Compound & Space group & Case & Method & Remark & Energy of substitution [eV] \\
\hline
cubic Al1 V3 & Pm-3n & zinc incorporated on the aluminum sublattice (Zn_Al), site fraction 1/8 & TPSS & doubtful: it includes the strain energy of another functional's geometry & 0.69 \\